We ran DFT-r2SCAN on a neutral O vacancy in HfSiO4 (I41/amd) (36-atom cell, from the pure elements) and found that its formation energy is 6.26 eV. We ran DFT-PBEsol on a neutral H interstitial (H_i) in RuSn (No. 221) (Sn-rich environment, 32 atoms per supercell) (remark: doubtful) and found that its formation energy is 0.97 eV.